Calculated properties

an added B atom in a-TiB₂ (relaxed from the largest voids, mean over sites) was studied in RPBE on r2SCAN geometries (remark: the same calculation in r2SCAN missed its lab check; a learned potential made the glass; the glass settled further at some sites; single hops understate the barrier to diffusion), where its minimum single-hop barrier equals 1.18 eV and its transition-state solution energy for the easiest hop, relative to bulk boron equals 0.91 eV.
Within PBEsol on r2SCAN geometries, interstitial O (0.9 Å outside the electrode's outer plane; nearest its centre are O at 0.0 Å, Hf at 2.0 Å and Ti at 2.0 Å) in a stack of monoclinic HfO₂(001) sandwiched between TiN(111) electrodes (remark: atoms' shifts narrowly missed their lab check; one small model of the interface) is found to have a change in initial-state N 1s binding energy caused by the defect at one atom 2.8 Å from its centre of 0.01 eV, a change in initial-state O 1s binding energy caused by the defect at one atom 2.8 Å from its centre of -0.01 eV, a change in initial-state O 1s binding energy caused by the defect at one atom 2.9 Å from its centre of -0.12 eV, a defect-induced initial-state O 1s binding-energy shift for one atom 3.0 Å from the defect center (lower-valued of 2 site types at that distance) of -0.10 eV, a defect-induced ΔEB(O 1s) (initial state, one atom 3.0 Å from the defect center, higher of 2 distinct values there) of -0.04 eV and a change in initial-state O 1s binding energy caused by the defect at one atom 3.2 Å from its centre of 0.06 eV.